Computed values

hybrid DFT (HSE06) gives Ag<sub>4</sub>Zn<sub>2</sub>TiGeSe<sub>8</sub> (C2, monoclinic) a ρ<sub>calc</sub> of 5.410 g/cc, a mean nearest-neighbor separation of 2.463 angstrom, a lattice constant a of 8.498 angstrom, a b of 11.17 angstrom, a lattice constant c of 8.502 angstrom and a conventional unit cell angle β of 90.04 °.
r2SCAN+rVV10 gives Cu replacing Co (site 3 of 3) in FeCo<sub>3</sub>B<sub>4</sub> (Pm, monoclinic) (Cu doping level: 16.7%) a D(E) averaged from about 0.4 eV below to about 0.4 eV above E<sub>F</sub> of 0.366 states/eV per atom, a spin polarization ratio near the Fermi energy of -7.90 %, a total magnetic moment per cell of 1.908 μB and a maximum spin magnetic moment on a single atom of 1.535 μB.
DFT (r2SCAN) gives La substituting for Sr in SrGa2S4 (Cccm) (1 in 4) a lattice constant a of 6.040 angstrom, a b of 10.44 angstrom, a lattice constant c of 10.49 angstrom, an average nearest-neighbor distance at the 8-coordinate dopant site of 3.062 angstrom and a per-atom volume change ΔV/V<sub>0</sub> of -1.027 %.
hybrid DFT (HSE06) predicts that a neutral Cr vacancy in CrRh<sub>7</sub> (Fm-3m, cubic) (supercell size: 32 atoms) (remark: doubtful) has a total magnetic moment per cell of 6.029 μB.
DFT (PBEsol) gives KLi<sub>7</sub>O<sub>4</sub> (P-43m, cubic) a hole effective mass (harmonic mean over directions) of 3.138 m0 and a highest zone-center phonon frequency of the computed cell of 614.5 cm-1.
DFT (r2SCAN) gives a neutral Sn vacancy in Ca<sub>3</sub>Sn (P6<sub>3</sub>/m, hexagonal) (Ca-rich limit, 24-atom supercell) a formation enthalpy of 1.4 eV.
LDA+SOC predicts that P replacing S (next to 3 Sn) in WSn<sub>3</sub>S<sub>4</sub>Se<sub>4</sub> (R3m, rhombohedral) (1 out of 8) has a substitution energy E<sub>sub</sub> of 1.6 eV.
HSEsol predicts that Sc<sub>3</sub>BiC (R-3m, rhombohedral) has a D(E) averaged from about 0.4 eV below to about 0.4 eV above E<sub>F</sub> of 0.537 states/eV per atom.